Ru thermal ALD process RuH2(PF3)4/O2/CH3OH on Ru(0001) (doses: 10 Pa for 2 s then 100 Pa for 10 s then 100 Pa for 10 s, with 5 s purges) was studied in a mean-field microkinetic model on optB88-vdW//rev-vdW-DF2 (worse than guessing on published processes) (remark: this model missed its lab check; self-limited growth; not yet steady; growth that counts as self-limited may still rise with the dose), where its net per-cycle Ru growth at 200 °C equals 0.71 atoms/nm².